Calculated properties

1. diffusive transport of aluminum along the Σ3[1$\bar{1}$0](111) symmetric tilt GB in copper (fcc): RPBE (remark: the same calculation in r2SCAN missed its lab check) energy of Al in the substitutional position above its ground-state configuration there 0.00 eV, energy of the Al_Cu–V_Cu pair relative to the most stable Al state there 0.98 eV